{"formula": "Y27SbN26", "sg": "Fm-3m", "xc": "r²SCANh", "calculated bandgap energy [eV]": 0.64}